Simulation summary

According to r²SCAN+D3(BJ), a Te-on-Se substitution in a sheet of MgPSe3 (sublattice concentration 1/24) has a calculated largest energy gap near the Fermi level of 2.388 eV and a calculated HOMO-LUMO energy gap ΔEHL of 2.388 eV.

At the DFT-HSE06 level, a neutral H interstitial in K2NaCdF6 in I4/m (30-atom cell, from the pure elements) (remark: doubtful: it includes the strain energy of another functional's geometry) shows an energy of formation of -4.30 eV.

According to PET-OMAD-S (machine-learned potential), Sn substituting for Nb in A15 Nb3Si in Pm-3n (1 in 24) has a ΔE_sub of 0.77 eV.

According to DFT-PBEsol, a (110) slab of MoIr (~10 Å thick ({100} of the parent cubic lattice), outermost Ir replaced by Rh) has a N(E) within ~0.2 eV of EF of 1.000 states/eV per atom.

At the DFT-PBEsol level, ScHfGa6 in P4/mmm shows a N(E) within ~0.4 eV of EF of 0.320 states/eV per atom.

According to DFT-r2SCAN, a Na-on-Sn substitution in stannite Cu2CdSnS4 in I-42m, No. 121 (sublattice concentration 1/4) has a lattice parameter along the a axis of 5.551 angstrom, a cell parameter along the c axis of 11.08 angstrom, an average distance from the dopant site to its 4 nearest neighbors of 2.610 angstrom and a relative change in volume per atom of 0.639 %.

At the AM05 level, a neutral La-site vacancy (20-fold site) in La3Ag2Al7 in R-3m, No. 166 (calculated in a cell of 48 atoms) shows a N(E) within ~0.4 eV of EF of 0.455 states/eV per atom.

At the DFT-HSE06 level, a W-on-Mg substitution in chalcopyrite MgGeAs2 (sublattice concentration 1/10) shows a calculated largest energy gap near the Fermi level of 0.827 eV and a calculated HOMO-LUMO energy gap ΔEHL of 0.827 eV.

At the vdW-DF2 level, Ba2SnPbOs2O12 in C2, No. 5 (remark: doubtful: it includes the strain energy of another functional's geometry) shows a ΔHf of -1.81 eV/atom.

At the DFT-PBEsol level, Ti6Ga2C in Fm-3m, No. 225 shows a lattice parameter along the a axis of 8.102 angstrom.

According to DFT-r2SCAN, Au3Ag4 (010) in Immm, No. 71 (4.1 Å thick film) (remark: doubtful) has a N(E) within ~0.2 eV of EF of 0.303 states/eV per atom.

According to r²SCAN+D3(BJ), MgCdZnSe3 (10-10) in P6_3mc, No. 186 (7.2 Å thick film) has an electron affinity (EA) of 3.74 eV.

At the DFT-r2SCAN level, a (001) slab of LaRhAl2 (ca. 11 Å thick, in the ordered crystal's own setting) shows a calculated bandgap energy of 0.00 eV.

At the PBEsol+DMFT level, CrFe3Sb4 (10-10) in P-3m1, No. 164 (6.8 Å thick film) shows a largest paramagnetic-state d-shell local moment at long times of 3.580 μB and a largest equal-time local magnetic moment of any d shell of 3.791 μB.

At the DFT-PBEsol level, a neutral H interstitial in In13Bi3 in Amm2 (32-atom cell) shows a N(E) within ~0.4 eV of EF of 0.463 states/eV per atom.

According to SOGGA, SrPd2Ga (10-10) in P6_3/mmc, No. 194 (7.5 Å thick film) (remark: doubtful) has a N(E) within ~0.2 eV of EF of 0.315 states/eV per atom.

According to r²SCAN+SOC, CaHfPd6 in P4/mmm has a N(E) within ~0.4 eV of EF of 0.527 states/eV per atom.

According to DFT-r2SCAN, LaScP2 (10-10) in R-3m, No. 166 (11.5 Å thick film) has a N(E) within ~0.2 eV of EF of 0.459 states/eV per atom.

According to DFT-HSE06, Pd6AuSb2 (010) in C2/m, No. 12 (6.2 Å thick film) has a calculated bandgap energy of 0.00 eV.

According to DFT-r2SCAN, a Mn-on-Zn substitution in kesterite Cu2ZnSnS4 (sublattice concentration 1/4) has a net spin magnetisation per cell of 5 μB and a largest on-site spin moment of 4.271 μB.

At the DFT-PBEsol level, hexagonal Pd2Ge in P-62m, No. 189 shows a ΔHf of -0.59 eV/atom.

At the TASK level, Ge2STe (100) in P2_1/m, No. 11 (11.5 Å thick film) shows an ionisation energy of 4.49 eV.

According to optPBE-vdW, the (11-20) surface of KVSe2 in P63/mmc (3.5 Å film) has a magnetic moment of 0.50 Bohr magnetons per atom.

According to DFT-PBEsol, MnFe2CoNi6 in P2_1/m, No. 11 has a ΔHf of -0.04 eV/atom.

At the DFT-PBEsol level, the (110) surface of Mg2Sc2MnS6 in C2/m (5.2 Å film) shows an E_surf of 0.87 J m⁻².

According to SG4, Ru2NiAl3 (101) in P4/mmm, No. 123 (8.4 Å thick film) has a N(E) within ~0.2 eV of EF of 0.649 states/eV per atom.

At the DFT-r2SCAN level, Mg substituting for Zr (next to 12 Zn and 4 Zr) in ScZr3Zn8 in P3m1 (1 in 9) shows a ΔE_sub of 0.47 eV.

According to DFT-PBEsol, a neutral Ar interstitial in CdIn2GeN4 in I-42m, No. 121 (vs. pure elements, 32 atoms/cell) has an energy of formation of 7.25 eV.

According to DD-r²SCANH, a Se-on-S substitution (next to 2 Be) in MgBe2S3 in Cc, No. 9 (sublattice concentration 1/18) has a calculated largest energy gap near the Fermi level of 4.685 eV and a calculated HOMO-LUMO energy gap ΔEHL of 4.685 eV.

At the r²SCAN+D3(BJ)-ATM level, the (100) surface of In4AlP3Sb2 in I-4m2 (6.4 Å film) shows an ionisation energy of 4.81 eV.

According to DFT-PBEsol, In4NP3 (11-20) in P3m1, No. 156 (8.0 Å thick film) has an ionisation energy of 5.32 eV.

According to GAM, a neutral Pt-site vacancy in Ru3Pt2 in I4/mmm, No. 139 (calculated in a cell of 25 atoms) has a N(E) within ~0.4 eV of EF of 1.277 states/eV per atom.